formula	space group	case	theory	result
lanthanum platinum arsenide (La$_2$PtAs$_2$)	P6$_3$/mmc	(10$\bar{1}$0) face, 11.3 Å thick film	r2SCAN	mean distance to the nearest neighbour 2.825 Å; distance between the film's outermost nuclei 9.824 Å; shortest distance between two atoms 2.415 Å
U$_2$AsN$_2$	P$\bar{3}$m1	(11$\bar{2}$0) face, 5.7 Å thick film	PBEsol	mean distance to the nearest neighbour 2.293 Å; distance between the film's outermost nuclei 3.879 Å; shortest distance between two atoms 2.126 Å
rubidium potassium sulfide (RbKS)	Pnma	(100) face, 12.2 Å thick film	HSE06	mean distance to the nearest neighbour 3.207 Å; distance between the film's outermost nuclei 11.39 Å; shortest distance between two atoms 3.062 Å
Ge4SSe3	Cmc21	sheet, 2 layers	rev-vdW-DF2	mean distance to the nearest neighbour 2.504 Å; height between the outermost atoms 8.114 Å; mean spacing of the layers 5.449 Å
SiO$_2$	P2$_1$/c	(001) face, 12.3 Å thick film	r2SCAN	mean distance to the nearest neighbour 1.612 Å; distance between the film's outermost nuclei 11.33 Å; shortest distance between two atoms 1.598 Å
intermetallic TiNbWAl	P4mm	(110) face, 6.9 Å thick film	r2SCAN	mean distance to the nearest neighbour 2.715 Å; distance between the film's outermost nuclei 4.800 Å; shortest distance between two atoms 2.662 Å
intermetallic Ti$_4$CuZn	-	(110) thin film, t ≈ 10 Å, outermost Cu atoms replaced with Ag	PBEsol	mean distance to the nearest neighbour 2.699 Å; height between the outermost atoms 8.334 Å; distance from a replaced site to the nearest atom of the rest of the film 2.734 Å
Co3Al4	R-3m	(0001) surface, 19.2 Å film	r2SCAN	mean distance to the nearest neighbour 2.404 Å; distance between the film's outermost nuclei 17.55 Å; shortest distance between two atoms 2.379 Å
Mg2Zn3S4Se	I-4m2	(100) surface, 3.9 Å film	HSE06	mean distance to the nearest neighbour 2.300 Å; distance between the film's outermost nuclei 2.759 Å; shortest distance between two atoms 2.249 Å
intermetallic Ag$_3$Zn$_3$Al	P6$_3$/m	(0001) face, 4.4 Å thick film	r2SCAN	mean distance to the nearest neighbour 2.756 Å; distance between the film's outermost nuclei 2.418 Å; shortest distance between two atoms 2.750 Å
14H-PbI2	P3m1	sheet, 4 layers	r2SCAN+rVV10	mean distance to the nearest neighbour 3.237 Å
FeCoPt4Ni2	I4/mmm	(100) surface, 5.7 Å film	PBEsol	mean distance to the nearest neighbour 2.579 Å; distance between the film's outermost nuclei 3.719 Å; shortest distance between two atoms 2.559 Å
MoAl	Fd-3m	(001) surface, 6.2 Å film	r2SCAN	mean distance to the nearest neighbour 2.611 Å; distance between the film's outermost nuclei 4.720 Å; shortest distance between two atoms 2.573 Å
palladium indium antimonide (Pd$_7$InSb$_2$)	I4/mmm	(100) face, 4.0 Å thick film	r2SCAN	mean distance to the nearest neighbour 2.611 Å; distance between the film's outermost nuclei 2.704 Å; shortest distance between two atoms 2.555 Å
monoclinic WMo2ReS8	Cm	sheet, number of layers: 2	r2SCAN+D3(BJ)	mean distance to the nearest neighbour 2.392 Å; height between the outermost atoms 9.226 Å; mean spacing of the layers 6.126 Å
palladium telluride (Pd$_5$Te)	Cmmm	(100) face, 8.1 Å thick film	r2SCAN	mean distance to the nearest neighbour 2.701 Å; distance between the film's outermost nuclei 6.266 Å; shortest distance between two atoms 2.655 Å
SrCaNF	R3m	(11-20) surface, 7.2 Å film	HSE06	mean distance to the nearest neighbour 2.299 Å; distance between the film's outermost nuclei 5.565 Å; shortest distance between two atoms 2.227 Å
magnesium cadmium mercury telluride (MgCdHgTe$_3$)	Cm	(010) face, 4.6 Å thick film	HSE06	mean distance to the nearest neighbour 2.744 Å; distance between the film's outermost nuclei 2.861 Å; shortest distance between two atoms 2.727 Å
rock-salt InAs	Fm-3m	(110) surface, 12.0 Å film	r2SCAN	mean distance to the nearest neighbour 2.752 Å; distance between the film's outermost nuclei 10.15 Å; shortest distance between two atoms 2.730 Å
TiV2C2	R-3m	(11-20) surface, 10.3 Å film	r2SCAN	mean distance to the nearest neighbour 1.985 Å; distance between the film's outermost nuclei 8.878 Å; shortest distance between two atoms 1.881 Å
intermetallic FePt$_4$Pd$_4$	I4/mmm	(110) face, 5.8 Å thick film	r2SCAN	mean distance to the nearest neighbour 2.671 Å; distance between the film's outermost nuclei 3.804 Å; shortest distance between two atoms 2.663 Å
intermetallic V$_5$Al$_3$	I$\bar{4}$m2	(100) face, 9.2 Å thick film	r2SCAN	mean distance to the nearest neighbour 2.578 Å; distance between the film's outermost nuclei 7.640 Å; shortest distance between two atoms 2.473 Å
intermetallic ZrAu$_3$	Pmmn	(100) face, 7.2 Å thick film	r2SCAN	mean distance to the nearest neighbour 2.843 Å; distance between the film's outermost nuclei 5.002 Å; shortest distance between two atoms 2.772 Å
Li$_4$CuNBr$_2$	Immm	(100) face, 9.1 Å thick film	r2SCAN	mean distance to the nearest neighbour 2.097 Å; distance between the film's outermost nuclei 7.606 Å; shortest distance between two atoms 1.772 Å
KRhSe2	P-3m1	(10-10) surface, 16.5 Å film	HSE06	mean distance to the nearest neighbour 2.632 Å; distance between the film's outermost nuclei 14.95 Å; shortest distance between two atoms 2.357 Å
yttrium gallium selenide (Y$_3$GaSe$_2$)	Immm	(010) face, 14.4 Å thick film	r2SCAN	mean distance to the nearest neighbour 2.859 Å; distance between the film's outermost nuclei 11.92 Å; shortest distance between two atoms 2.746 Å
InGaPSb	Cm	(010) face, 6.3 Å thick film	r2SCAN	mean distance to the nearest neighbour 2.481 Å; distance between the film's outermost nuclei 5.164 Å; shortest distance between two atoms 2.325 Å
calcium silver gold arsenide (Ca$_2$AgAuAs$_2$)	P$\bar{6}$m2	(11$\bar{2}$0) face, 4.4 Å thick film	r2SCAN	mean distance to the nearest neighbour 2.666 Å; distance between the film's outermost nuclei 2.636 Å; shortest distance between two atoms 2.533 Å
strontium tin oxide (SrSnO$_3$)	R$\bar{3}$c	(11$\bar{2}$0) face, 5.8 Å thick film	HSE06	mean distance to the nearest neighbour 2.083 Å; distance between the film's outermost nuclei 4.917 Å; shortest distance between two atoms 1.938 Å
intermetallic SrHfPt	P4/nmm	(100) face, 7.0 Å thick film	r2SCAN	mean distance to the nearest neighbour 2.828 Å; distance between the film's outermost nuclei 5.058 Å; shortest distance between two atoms 2.542 Å
intermetallic TaRh$_3$	P6$_3$/mmc	(0001) face, 8.8 Å thick film	r2SCAN	mean distance to the nearest neighbour 2.620 Å; distance between the film's outermost nuclei 6.569 Å; shortest distance between two atoms 2.594 Å
intermetallic ZrIn$_2$Al	I4/mmm	(100) face, 6.2 Å thick film	r2SCAN	mean distance to the nearest neighbour 2.941 Å; distance between the film's outermost nuclei 4.460 Å; shortest distance between two atoms 2.817 Å